Calculations on splitting of chemisorbed SiCl$_2$F into adsorbed SiCl$_2$ and a fluorine adatom on Si-terminated NbSi$_2$(10-12) with optB88-vdW//rev-vdW-DF2 (remark: not checked against measurements) yield a reaction energy relative to isolated adsorbed species, without coadsorbate interactions of 0.15 eV.